Calculated properties

| Compound | Symmetry | System | Theory | Remark | Result |
|---|---|---|---|---|---|
| Sn4Sr | Cmcm, orthorhombic | - | GGA-PBEsol | - | electronic DOS in a window of about ±0.4 eV centered on the Fermi energy 0.481 states/eV per atom |
| Si4GeC3 | P-43m, cubic | N replacing Ge, with 12.5% nitrogen | GGA-PBE | - | electronic DOS in a window of about ±0.4 eV centered on the Fermi energy 0.055 states/eV per atom |
| TaTiC2 | P4/mmm | neutral Ta-on-Ti antisite, 32-atom cell | GGA-PBE | - | electronic DOS in a window of about ±0.4 eV centered on the Fermi energy 0.304 states/eV per atom |
| spinel iron chromium sulfide | Fd-3m, cubic | neutral Fe vacancy, 28-atom supercell | GGA-PBEsol | - | electronic DOS in a window of about ±0.4 eV centered on the Fermi energy 0.488 states/eV per atom; spin polarisation of the electronic states near the Fermi level 77.99 %; net magnetic moment of the simulation cell (spin only) 10.21 Bohr magnetons; largest on-site spin moment 2.833 Bohr magnetons |
| ordered Hf1.5Zr1.5AlN | Amm2, orthorhombic | - | GGA-PBE | - | electronic DOS in a window of about ±0.4 eV centered on the Fermi energy 0.531 states/eV per atom |
| ScNbB2 | Pmn21 | - | DFT-LDA | - | electronic DOS in a window of about ±0.4 eV centered on the Fermi energy 0.558 states/eV per atom |
| 2Ha-tantalum diselenide | - | - | rev-vdW-DF2 | doubtful | electronic DOS in a window of about ±0.4 eV centered on the Fermi energy 0.658 states/eV per atom |
| ordered Ta0.5Nb0.5N | Pmm2, orthorhombic | C replacing N (next to 4 Nb and 2 Ta), with 6.25% carbon | GGA-PBE | doubtful | electronic DOS in a window of about ±0.4 eV centered on the Fermi energy 0.171 states/eV per atom |
| TaW6Mo | R-3m | neutral Mo vacancy, 32-atom cell | GGA-PBEsol | - | electronic DOS in a window of about ±0.4 eV centered on the Fermi energy 0.513 states/eV per atom |
| NbSiC2 | R3m, rhombohedral | - | DFT-LDA | - | electronic DOS in a window of about ±0.4 eV centered on the Fermi energy 0.410 states/eV per atom |
| Nb3Te4 | P63/m, hexagonal | - | PW91 | - | electronic DOS in a window of about ±0.4 eV centered on the Fermi energy 0.420 states/eV per atom |
| MoReS3Te | P3m1 | Cl substituting for S (site 3 of 3), 8.33% Cl | DFT-LDA | - | electronic DOS in a window of about ±0.4 eV centered on the Fermi energy 0.438 states/eV per atom |
| ordered Zr0.25Ti0.75Si2 | Amm2, orthorhombic | neutral Ti antisite on the Si site (next to 4 Si, 2 Ti and 2 Zr), 36-atom supercell | r²SCAN | - | electronic DOS in a window of about ±0.4 eV centered on the Fermi energy 0.352 states/eV per atom |
| SnHfZr2Te8 | P2/m, monoclinic | - | PBE+D3(BJ) | - | electronic DOS in a window of about ±0.4 eV centered on the Fermi energy 0.425 states/eV per atom |
| InAgOSe | I212121, orthorhombic | Hg replacing In, with 12.5% mercury | DFT-LDA | - | electronic DOS in a window of about ±0.4 eV centered on the Fermi energy 0.192 states/eV per atom |
| MgCu2-type Pt2Sr | - | neutral H interstitial, 24-atom supercell | GGA-PBEsol | - | electronic DOS in a window of about ±0.4 eV centered on the Fermi energy 0.537 states/eV per atom |